AgAuZn2 (P4/mmm) was studied in r2SCAN, where its g(EF) equals 0.23 per eV per atom.

Ti2W (P-3m1) was studied in r2SCAN, where its g(EF) equals 1.02 per eV per atom.

NbTi₄SiSb₂ (I4/mcm, no. 140) was studied in r2SCAN, where its g(EF) equals 0.77 per eV per atom.

AuAg₂Te₃ (Immm, no. 71) was studied in r2SCAN, where its g(EF) equals 0.47 per eV per atom.

Within r2SCAN, YbMgGe (Pnma) is found to have a g(EF) of 0.69 per eV per atom.

Al₄AgPd₃La₂ (P4̄m2, no. 115) was studied in r2SCAN, where its g(EF) equals 0.70 per eV per atom.

ZnCuYCa (F4̄3m, no. 216) was studied in r2SCAN, where its g(EF) equals 0.66 per eV per atom.

Within r2SCAN, RhCoFe₄Si₂ (P4̄m2, no. 115) is found to have a g(EF) of 0.45 per eV per atom.

NiSnSe4 (C2/m) was studied in r2SCAN+rVV10, where its g(EF) equals 0.10 per eV per atom.

Within r2SCAN, BiSnIn₂Au₄ (Fmmm, no. 69) is found to have a g(EF) of 0.38 per eV per atom.

Within r2SCAN, Ga₄Sc (Imma, no. 74) is found to have a g(EF) of 0.29 per eV per atom.

Within r2SCAN, GaCo₃Pr₃ (Cmcm, no. 63) is found to have a g(EF) of 0.66 per eV per atom.

Bi₂SnLa₅ (Pbam, no. 55) was studied in r2SCAN+rVV10, where its g(EF) equals 0.94 per eV per atom.

Nb2PdTe6 (C2/m) was studied in r2SCAN+rVV10, where its g(EF) equals 0.25 per eV per atom.

Cu₂NiTa (Pmmn, no. 59) was studied in r2SCAN, where its g(EF) equals 0.51 per eV per atom.

PdFeLaSb₂ (P2₁/m, no. 11) was studied in r2SCAN, where its g(EF) equals 0.39 per eV per atom.

sodium trichloride (Pm3̄n, no. 223) was studied in r2SCAN, where its g(EF) equals 0.36 per eV per atom.

Ag₂CuPd (Pmma, no. 51) was studied in r2SCAN, where its g(EF) equals 0.26 per eV per atom.

Within r2SCAN, Mo₂VGe (P4₂/mmc, no. 131) is found to have a g(EF) of 0.49 per eV per atom.

V8W (I4/mmm) was studied in r2SCAN, where its g(EF) equals 1.31 per eV per atom.

Within r2SCAN+U, Ba2NiPdO5 (Cmc21) is found to have a g(EF) of 0.15 per eV per atom.

Within r2SCAN, ZnIr₄Y₂Ge₃ (P4̄m2, no. 115) is found to have a g(EF) of 0.57 per eV per atom.

CuAg₂GeSe₄ (I4̄, no. 82) was studied in r2SCAN, where its g(EF) equals 0.79 per eV per atom.

Within r2SCAN, Ni₃Sr₄C₅ (C2/m, no. 12) is found to have a g(EF) of 0.21 per eV per atom.

Within r2SCAN, GaPd₈Se₂ (P1̄, no. 2) is found to have a g(EF) of 0.45 per eV per atom.

CrPd14In (P4/mmm) was studied in r2SCAN, where its g(EF) equals 1.28 per eV per atom.

Within r2SCAN, BiPd₄BaP₂ (P4/mmm, no. 123) is found to have a g(EF) of 0.56 per eV per atom.

Bi₂RhCa (P4/nmm, no. 129) was studied in r2SCAN+rVV10, where its g(EF) equals 0.51 per eV per atom.

Within r2SCAN, Ga₄Pt₂Sc₃ (C2/m, no. 12) is found to have a g(EF) of 0.29 per eV per atom.

Within r2SCAN, Be₃Ni₄Si (R3̄m, no. 166) is found to have a g(EF) of 0.52 per eV per atom.

Within r2SCAN, MnZrHf₂ (Cmcm, no. 63) is found to have a g(EF) of 0.69 per eV per atom.

Fe₇Zr₆ (R3̄m, no. 166) was studied in r2SCAN, where its g(EF) equals 0.63 per eV per atom.